O vacancy with added H near the interface of orthorhombic Hf0.5Zr0.5O2(100) on amorphous SiO2, within non-crystalline SiO2, 1.9 Å from interface no. 1 by HISS (remark: one site in one model; not checked against measurements) → hydrogen binding energy (positive when bound, relative to the free atom) for a charge-conserving reaction at q = 0 0.52 eV, binding energy (positive if bound) relative to a free H atom (Fermi level at the CBM of orthorhombic Hf0.5Zr0.5O2) 3.78 eV
single Ru atom adsorbed on a pseudomorphic Cu bilayer on W(110) by PBEsol (remark: not checked against measurements; the adatom is metastable, as it's lower once it enters or rearranges the surface; it may sink or react before it hops; the adatom is partly embedded, or the surface buckles under it; probably depends on the cell's size; functionals disagree on its spin; the added element's arrangement is assumed) → adatom migration barrier for hopping in the most favorable direction 0.411 eV
surface reaction SiH2I2* → SiHI2* + H* on the silicon-terminated (111) face of C54-phase TiSi2 at an initial CH3 coverage of 10.3 per nm², lateral cell area: 1.36 nm² by harmonic transition-state theory on rev-vdW-DF2 (remark: this method missed its lab check on clean surfaces' barriers; the surface itself rearranges; the layer rearranges into a lower form than its reference; the layer has a lower arrangement that the search missed; counts from the reactant's rearranged layer; may include a further rebuilding of the surface; the barrier may be too low, as DFT didn't follow the whole path) → log10 k_fwd (s⁻¹) at 200 °C -2.1, log10 k_fwd (s⁻¹) at 300 °C 0.4, log10 k_fwd (s⁻¹) at 400 °C 2.2
Mo3Al (space group Pm-3n), free-standing 1.42 nm thick (100) film, 11 atomic layers, both faces Al/Mo-terminated, 300 K, current along the more conductive in-plane <100> axis by PBEsol + non-self-consistent spin-orbit coupling on rescaled r²SCAN geometries (remark: not checked against measurements) → ballistic electrical conductance per unit transverse length 9.49 G₀/nm, Sharvin conductance per unit area 0.520 ×10¹⁵ S/m², ballistic conductance per unit area relative to bulk 0.939, conductivity relative to bulk at the same constant relaxation time 0.699
neutral aqueous hydrolysis of Si(SiH3)3-H (a molecular model of silicon) at the Si–H bond, microsolvated by 6 additional waters, in pure water, direct adduct-free channel by ωB97M-V/C-PCM//B3LYP-D4 (remark: this method missed its lab check) → complexation free energy at 25 °C (reactant complex minus separated reactants) 29.4 kJ mol⁻¹, activation free energy ΔG‡ for Si–H scission with Si–O bond formation and 4 H transfers at 25 °C (referenced to infinitely separated reactants) 155.6 kJ mol⁻¹, Gibbs free energy of the product complex relative to the separated reactants at 25 °C -13.6 kJ mol⁻¹
amorphous indium-zinc oxide (1:2 In:Zn), H atom (neighbours Zn at 1.68 Å (which has 4 O), Zn at 1.73 Å (3 O); nearest O at 2.60 and 2.70 Å) at an O vacancy holding two H (charge 0; as two H on metals; the missing O was bonded to 2 In and 2 Zn; nearest metals In at 2.1 Å, Zn at 2.2 Å, Zn at 2.4 Å, In at 2.8 Å and Zn at 3.0 Å) by HSE06 on r²SCAN geometries (remark: such values missed their lab check, which had only other elements; a learned potential made the glass; includes a lasting rearrangement of the glass) → C_Q(²H) -0.041 MHz, EFG asymmetry parameter η 0.79
SF6 on fluorinated bixbyite In2O3(111) (3.4 bridging F/nm²), undissociated, 0.56 molecules/nm² by r²SCAN+rVV10 → Bader charge on the adsorbate (net, positive for electron loss) -0.03 e, VL shift upon adsorption -0.28 eV
antipolar orthorhombic (Pbca) ZrO2 with Al on 12.5% of the cation sites and compensating vacancies on 3.12% of the O sites, clamped to the polar phase's (111) plane at -2% biaxial strain, in its own lowest orientation, one quasi-random Zr28Al4O62 cell by r²SCAN+rVV10 (remark: not checked against measurements) → minimum pseudocubic lattice parameter 4.981 Å, b_pc (a_pc ≤ b_pc ≤ c_pc) 5.030 Å, longest pseudocubic lattice constant 5.157 Å
BN (space group F-43m), pair made of a substitutional C impurity at the N site and a B vacancy defect (C_N–v_B), charge -1, spin 1/2, about Cs symmetry, nucleus: B with 4 N at 1.52 to 1.59 Å, 1.52 Å from the atom with the most spin, mean of 2 alike, the lower in isotropic coupling's size of 2 such by HSE06 → C_Q(¹¹B) -0.52 MHz, EFG asymmetry parameter η 0.80, Voronoi spin population of the atom 0.000 electrons, s-orbital spin population in the atom's PAW sphere -0.003 electrons, integrated p spin density inside the atomic PAW sphere -0.005 electrons
β-Si3N4 (space group P6_3/m), pair made of a substitutional Hf impurity at the Si site and a N vacancy defect (Hf_Si–v_N), 3-fold Si-coordinated N site, mean distance 1.73 Å, total magnetic moment 0 μB for q = -1 and 1 μB for q = -2, metastable configuration for q = -2 by DD-r²SCAN (remark: such values missed their lab check) → emission linewidth at 0 K for electron capture by the -1 charge state 0.51 eV, luminescence band width at 0 K for capture of a hole by the defect with charge -2 0.52 eV
NbAs (space group I4_1md), unsupported 2.95-nm-thick nanosheet with (001) faces, made, thickness: 20 atomic layers, termination: asymmetric (Nb on top), top-side adsorbate: ordered F at 8.3 atoms/nm², temperature: 300 K, transport axis: in-plane <100> with the higher conductance by PBEsol + non-self-consistent spin-orbit coupling on rescaled r²SCAN geometries (remark: not checked against measurements) → ballistic electrical conductance per unit transverse length 9.00 G₀/nm, Sharvin conductance per unit area 0.239 ×10¹⁵ S/m², ballistic conductance per unit area relative to bulk 5.14, conductivity relative to bulk at the same constant relaxation time 4.36
ZrHfO4 (space group Cmmm), substitutional Sc impurity at the Zr site (Sc_Zr) by r2SCAN → number of unpaired electrons in the +1 charge state 0.0, number of unpaired electrons in the 0 charge state 1, number of unpaired electrons in the -1 charge state 0.0
Ni single adatom on one-layer WS2, 1.5% biaxial stretch by rev-vdW-DF2 (remark: the same calculation in r2SCAN+rVV10 missed its lab check on barriers) → adatom migration barrier for hopping in the most favorable direction 0.847 eV
Janus monolayer Pb2STe of SnS type with Pb–S in the top sublayer and Pb–Te in the bottom sublayer, homogeneous polarization reversal with the lattice held fixed by r2SCAN (remark: not checked against measurements) → energy barrier ΔE for ferroelectric switching 52.29 meV per 4-atom cell
gaseous BCl2(OiPr), name: dichloro(isopropoxy)borane by G0W0@ωB97X-D3(BJ)//ωB97X-D3(BJ) → E_B of occupied level 7 (numbered from the HOMO, degenerate levels grouped) 13.3 eV, E_B of occupied level 8 (numbered from the HOMO, degenerate levels grouped) 13.9 eV, E_B of occupied level 9 (numbered from the HOMO, degenerate levels grouped) 14.3 eV, E_B of occupied level 10 (numbered from the HOMO, degenerate levels grouped) 14.4 eV, E_B of occupied level 11 (numbered from the HOMO, degenerate levels grouped) 15.0 eV, E_B of occupied level 12 (numbered from the HOMO, degenerate levels grouped) 15.8 eV
baddeleyite-type HfO2, pair made of a substitutional S impurity at the O site and a substitutional Sn impurity at the Hf site (S_O–Sn_Hf), charge +1, spin 1/2, on the O site with 3 Hf at a mean 2.08 Å, about C1 symmetry, nucleus: Hf with 7 O at 2.05 to 2.31 Å and 1 S at 2.88 Å, 2.88 Å from the atom with the most spin by HSE06 (remark: this charge is never the stable one) → Voronoi spin population of the atom -0.009 electrons, integrated p spin density inside the atomic PAW sphere -0.001 electrons, d-projected spin magnetization within the atom's PAW sphere -0.008 electrons
α-cristobalite SiO2(101) with 4.9 Q3 silanols (single Si-OH) per nm², reaction O-VCl3* + H2O + H2O → O-VCl2(OH)* + HCl + H2O (co-reactant's ligand exchange; following O-H* + VCl4 → O-VCl3* + HCl; the grafted V is bonded to one O and one OH of the surface), lateral cell area of 1.63 nm² by r²SCAN+rVV10 → new V-O bond length in the product 1.82 Å
Y segregated to the coincidence interface between Mo(001) and TiN(001), 0.79 nm² of interface per solute atom, surface cell ratio 8:9, relative rotation 45°, residual TiN strain -0.7% / -0.7% by r2SCAN (remark: this method missed its lab check; an idealized interface, with no sites tried inside the TiN; may not be fully relaxed) → change in ideal work of separation per segregant atom, Rice-Wang thermodynamic model, segregant on the TiN fracture surface (negative if embrittling) 2.57 eV, change in work of separation per unit area, solute on the TiN fracture surface 0.52 J/m2
amorphous gallium-zinc oxide (5:1 Ga:Zn), Ga atom (bonded to 4 O; 3.02 Å from the defect) at interstitial H (charge +1; as a hydroxyl; nearest metals Ga at 2.3 Å, Zn at 2.4 Å, Zn at 2.8 Å, Ga at 3.0 Å and Ga at 3.3 Å) by LAK on r²SCAN geometries (remark: such values missed their lab check; a learned potential made the glass) → C_Q(⁷¹Ga) 24.7 MHz
reaction 31 Ni(acac)2(g) + 12 SiHCl3(g) + 43 H2(g) → Ni31Si12(s) + 62 CH2CCHCCH(g) + 36 HCl(g) + 124 H2O(g), acac: acetylacetonate by RPBE//rev-vdW-DF2 (remark: this method missed its lab check, putting depositions too far uphill) → reaction energy without zero-point or thermal corrections 205.41 eV, reaction free energy ΔG(T = 200 °C, p_i = 1 bar for each gas) 79.94 eV, reaction free energy ΔG(T = 300 °C, p_i = 1 bar for each gas) 55.42 eV, reaction free energy ΔG(T = 400 °C, p_i = 1 bar for each gas) 31.15 eV
polar orthorhombic ZrO2 (space group 29) with cation-site Er at 6.25% and compensating O vacancies on 1.56% of the O sublattice, (111) epitaxial film, biaxial strain of -2%, alloy modelled by one Zr30Er2O63 SQS, spatially uniform switching by oxygen transit through the metal planes, via Pbcm by r²SCAN+rVV10 → mean anion–cation relative displacement 0.695 Å, path-averaged Z* per anion -2.01 e
Si(001)-(2×1):H surface, apart from the reacting sites, reaction SiH3Cl(g) → SiH2Cl* + H* (dissociative adsorption) at neighbouring atoms of two dimers in one row (bare Si and bare Si), lateral cell area of 2.36 nm² by HSE06-D3(BJ)//r²SCAN+rVV10 (remark: not checked against measurements) → energy of adsorption before reaction, with negative values for bound states -0.49 eV, reaction energy relative to the separated reactants -2.68 eV
polar orthorhombic (Pca21) Hf0.5Zr0.5O2 with Eu on 6.25% of the cation sites and compensating vacancies on 1.56% of the O sites, stress-free, one quasi-random Hf15Zr15Eu2O63 cell, uniform polarization reversal through the tetragonal structure by LDA (remark: not checked against measurements; the tetragonal structure is distorted) → ferroelectric switching barrier 42.2 meV per formula unit, ΔE between final and initial polarization states, E_final − E_initial, with dopants kept on their original sites 21.5 meV per formula unit, half the switched polarization along c 50.9 μC cm⁻²
AlN (space group F-43m), [110] tensile deformation with full transverse and shear relaxation by PBEsol (remark: the same calculation in r2SCAN missed its lab check) → ideal tensile strength σ_ideal at the first Cauchy stress maximum 26.9 GPa